DFT results

Calculations on Ba3AlAs3 (space group Pnma) with r2SCAN+rVV10 shifted to the HSE06 gap yield a long-wavelength refractive index of 2.98, an optical dielectric constant of 8.89, a 589 nm refractive index of 3.51, a long-wavelength refractive-index anisotropy of 0.133, a birefringence at 589 nm of 0.341 and a photon energy at which the direct absorption coefficient reaches 1 μm⁻¹ of 1.33 eV.